Simulation summary

RbLiMnO3 in P-1; r2SCAN+U; net magnetic moment μ: 0.00 μB/atom
trigonal AuBi2I in No. 164; DFT (r2SCAN); net magnetic moment μ: 0.00 μB/atom
orthorhombic SrCa(BH4)3F in No. 20; DFT (r2SCAN); net magnetic moment μ: 0.00 μB/atom
hexagonal Ca2CuZn2Sb3 in No. 186; hybrid DFT (HSE06); net magnetic moment μ: 0.00 μB/atom
hexagonal La2Zn6Ge3 in No. 189; DFT (PBE); net magnetic moment μ: 0.00 μB/atom
tetragonal MnWF5 in No. 82; r2SCAN+U; net magnetic moment μ: 0.00 μB/atom
Bi4IrI3 in C2/m; r2SCAN+rVV10; net magnetic moment μ: 0.00 μB/atom
triclinic S2O7I3Cl3 in No. 1; r2SCAN+D4; net magnetic moment μ: 0.00 μB/atom
LaPtAl in Pnma; DFT (r2SCAN); net magnetic moment μ: 0.00 μB/atom
rhombohedral YNi12B6 in No. 166; DFT (r2SCAN); net magnetic moment μ: 0.00 μB/atom
tetragonal CsAgCl2 in No. 129; DFT (r2SCAN); net magnetic moment μ: 0.00 μB/atom
tetragonal Mn2Pt2SbTe in No. 115; DFT (r2SCAN); net magnetic moment μ: 1.51 μB/atom
SrLaO2I in Cmcm; DFT (PBE); net magnetic moment μ: 0.00 μB/atom
rhombohedral UTa2Nb2 in No. 166; DFT (r2SCAN); net magnetic moment μ: 0.34 μB/atom
monoclinic Sr2FeAuO6 in No. 12; r2SCAN+U; net magnetic moment μ: 0.00 μB/atom
rhombohedral HoMo6S8 in No. 148; DFT (PBE) (remark: 4f moments left out); net magnetic moment μ: 0.00 μB/atom